| Crystal | Symmetry | Method | Result |
|---|---|---|---|
| tetragonal Pd2Au6Sn | P42/mnm | r2SCAN | mean net atomic charge of Pd from Bader analysis -0.09 e; mean net atomic charge of Au from Bader analysis -0.13 e; mean net atomic charge of Sn from Bader analysis 0.95 e |
| orthorhombic SrZn6 | Pnma | r2SCAN | mean net atomic charge of Sr from Bader analysis 1.29 e; mean net atomic charge of Zn from Bader analysis -0.22 e |
| cubic K4CePa3O12 | Im-3m | r2SCAN | mean net atomic charge of K from Bader analysis 0.86 e; mean net atomic charge of Ce from Bader analysis 2.38 e; mean net atomic charge of Pa from Bader analysis 2.95 e; mean net atomic charge of O from Bader analysis -1.22 e |
| trigonal NaPbGaF6 | P312 | r2SCAN | mean net atomic charge of Na from Bader analysis 0.90 e; mean net atomic charge of Pb from Bader analysis 1.67 e; mean net atomic charge of Ga from Bader analysis 2.19 e; mean net atomic charge of F from Bader analysis -0.79 e |